{"formula": "Ba1 Ca1 Cd1 Sb2", "sg": "Cmc2₁, No. 36", "xc": "GGA-PBE", "calculated Eg [eV]": 0.4}
{"formula": "Ag1 Pb2 Se4 Y1", "sg": "C2/m, No. 12", "xc": "r²SCAN", "magnetic moment [μ_B/atom]": 0.0}
{"formula": "As2 K5 N9 O4", "sg": "Cm, No. 8", "xc": "HSE", "calculated Eg [eV]": 4.9}
{"formula": "Ba1 Li2 Se4 Si1", "sg": "P3₁21, No. 152", "xc": "HSEsol", "calculated smallest direct band-gap energy Eg,dir [eV]": 3.72, "density ρ [g/cc]": 4.10, "ΔE vs. competing phases [meV atom⁻¹]": -15, "experiment": "Ba1 Li2 Se4 Si1 (tetragonal, I-42m): band gap 2.47 eV, density 4.16 g/cm³ (calculated from X-ray cell)"}
{"formula": "Ag1 Al1 S2", "sg": "P3m1, No. 156", "xc": "HSE", "magnetic moment [μ_B/atom]": 0.0}
{"formula": "Ba1 F5 La1", "sg": "C2/c, No. 15", "xc": "r²SCAN+rVV10", "elastic shear modulus [GPa]": 22, "E [GPa]": 59}
{"formula": "CaMnCoGe2", "sg": "P4/mmm", "xc": "r²SCAN", "density ρ [g/cc]": 5.73, "ΔE vs. competing phases [meV atom⁻¹]": 30, "cohesive energy per atom [eV per atom]": 4.00, "density of states at the Fermi energy [per eV per atom]": 0.38}
{"formula": "In1 Mn1 O3", "sg": "Cc, No. 9", "xc": "r²SCAN", "calculated Eg [eV]": 0.0}
{"formula": "Cs6 Fe1 Mo2 O10", "sg": "P1̄, No. 2", "xc": "r²SCAN+U", "calculated Eg [eV]": 2.1}
{"formula": "Cs1 Sb1", "sg": "P2₁2₁2₁, No. 19", "xc": "HSE", "calculated Eg [eV]": 1.1, "experiment": "band gap 0.8 eV"}
{"formula": "Cu1 Mn3 Rb1 S4", "sg": "Cmme, No. 67", "xc": "r²SCAN", "cell volume per atom [Å3/atom]": 25}
{"formula": "Bi1 I2 O2 Pb1", "sg": "P4/mmm, No. 123", "xc": "HSE", "calculated Eg [eV]": 1.0}